First-principles data

| crystal | symmetry | system | theory | remark | binding energy (positive for attraction) [eV] |
|---|---|---|---|---|---|
| cubic Cu | Fm-3m | Co_Cu + B_i defect complex, 108-site supercell, 3.06 Å apart, sharing 3 host neighbours, B beside 6 Cu | r2SCAN | not checked against measurements; the lone B has another site of nearly the same energy; a lower filling of the d orbitals may be missing | -0.001 |